Computed values

Task: estimate the PBE result for intermetallic TiCoAl (P3m1, no. 156) (remark: without LO-TO splitting).
Answer: highest zone-center phonon frequency 303 cm-1

Q: What does PET-OMat-S (machine-learned potential) give for alpha-Pd₃Mg?
A: The volume is 15.6 Å³/atom.

Task: estimate the LDA result for Pb2TiSnO6 (I4/m) (+0.5% biaxial strain in the (110) plane) (remark: doubtful).
Answer: mean electron effective mass 0.32 m_e

Task: estimate the PBE result for Ag3Bi2SbS6 (P-3m1).
Answer: formation energy -0.21 eV/atom

Task: estimate the PBEsol result for NiAgCu4Al2 (R3m) (+1.6% uniaxial strain along [11-20], other dimensions held).
Answer: density of states within about 0.2 eV of the Fermi level 0.307 states/eV per atom, energy relative to the unstrained cell 2.236 meV/atom and uniaxial stress, positive in tension 3.850 GPa

Q: What does GW (G0W0 from PBE) give for Ga1 In1 Mg1 N4 Sn1 (Pm, no. 6)?
A: The calculated band gap is 1.18 eV.

Task: estimate the SCAN result for scandium yttrium aluminum nitride (Sc₃Y₂Al₃N₈) (Cm, no. 8).
Answer: hole mass (harmonic mean over directions) 1.030 m_e

Task: estimate the PET-MAD-S 1.6 (machine-learned potential) result for intermetallic ZnLiAl (P4mm, no. 99) (remark: doubtful: the cell is unstable against strain in DFT).
Answer: elastic constant C11 82.61 GPa, elastic constant C12 45.18 GPa, elastic constant C13 17.45 GPa, elastic constant C33 102.5 GPa and elastic constant C44 -14.78 GPa

Task: estimate the PBE0 result for In2Al3BN6 (P3m1).
Answer: calculated smallest direct gap 1.802 eV

Q: What does PBE give for Ca1 Fe1 O1 S1 (Cmc2₁, no. 36) (-1% biaxial strain parallel to (001))?
A: The longest distance from O to its first shell of neighbours is 1.882 Å and the strain normal to the (001) plane is 1.133 %.

Q: What does PBE give for intermetallic CoCuAl₂ (P4/mmm, no. 123) (P = 6 GPa) (remark: doubtful)?
A: The net magnetic moment is 0.07 μB/atom.

Task: estimate the PBEsol result for Al2 As1 Sb1 (R3m, no. 160) ([0001]–[1-100] shear strain: +3.6%).
Answer: mean distance to the nearest neighbour 2.516 Å, shortest distance from As to its first shell of neighbours 2.466 Å and longest distance from As to its first shell of neighbours 2.541 Å

Task: estimate the PBE+D3 result for ferroelectric sodium nitrite (uniaxially strained by +2% along [010], zero transverse strain).
Answer: mean electron effective mass 3.15 m_e

Q: What does PBEsol give for intermetallic MoNiCuAl (Pmmm, no. 47)?
A: The lattice constant a is 3.657 Å, the lattice constant b is 3.697 Å, the lattice constant c is 3.798 Å, the density is 7.926 g/cm³, the mean distance to the nearest neighbour is 2.600 Å and the shortest distance from Cu to its first shell of neighbours is 2.600 Å.

Task: estimate the PBE result for Ca1 O8 Sc2 Si2 (P-3c1, no. 165) (under biaxial strain of -2.4% in the (0001) plane, other dimensions fixed).
Answer: energy relative to the unstrained cell 10.88 meV/atom and mean in-plane stress, positive in tension -4.952 GPa

Q: What does MACE-MPA-0 (machine-learned potential) give for intermetallic MnFe₅ (P-3m1, no. 164) (+0.75% biaxial strain parallel to (0001))?
A: The volume is 11.7 Å³/atom.